First-principles data

Q: What does DFT (PBEsol) give for Ca2Zr3O8 (space group C2/m)?
A: The θ_D from the mean sound velocity is 467.5 K.

Task: estimate the MACE-MPA-0 (machine-learned potential) result for intermetallic Mg4In4Ga (space group Cm).
Answer: θ_D from the mean sound velocity 156.4 K

Q: What does r2SCAN meta-GGA give for Cs2Ca2H2ClF3 (space group Fmmm)?
A: The θ_D from the mean sound velocity is 310.4 K.

Q: What does SevenNet-l3i5 (machine-learned potential) give for BaSrTaNbO6 (space group F-43m)?
A: The θ_D from the mean sound velocity is 439.2 K.

Q: What does DFT (PBEsol) give for intermetallic Ti4NiAl7 (space group Immm)?
A: The θ_D from the mean sound velocity is 603.8 K.

Task: estimate the DFT (PBEsol) result for intermetallic TaPt4 (space group I4/m).
Answer: θ_D from the mean sound velocity 303.6 K

Task: estimate the DFT (PBEsol) result for intermetallic TiCoNiZn (space group I-4m2).
Answer: θ_D from the mean sound velocity 456.0 K

Task: estimate the DFT (PBEsol) result for intermetallic Ti5VRh6 (space group Immm).
Answer: θ_D from the mean sound velocity 410.4 K